DFT results

According to r²SCAN+rVV10, Br substituting for I (next to 2 Cd) in CdZnI4 in P-4m2 (1 in 16) (remark: doubtful: it includes the strain energy of another functional's geometry) has a ΔE_sub of -0.3 eV. According to PET-OMat-S+D3(BJ) (machine-learned potential), WAlSe4 in C2/m has an enthalpy of formation of -0.4 eV/atom.